Simulation summary

crystal  symmetry  case  method  result
ScZnAlO4  R3m  -  GGA-PBEsol  ΔH_f -2.8 eV/atom
hexagonal MgSnSe2  #186  +1.6% uniaxial strain along [1-100], other dimensions held  HSE06 hybrid DFT  theoretical E_g (direct) 2.040 eV
tetragonal NiPtZr4  #123  -  HISS  density of states within about 0.4 eV of the Fermi energy 0.509 states/eV per atom
tetragonal LuOBr (lutetium oxybromide)  #129  on the lattice of LaOBr  HSE06 hybrid DFT  theoretical electronic band gap 4.4 eV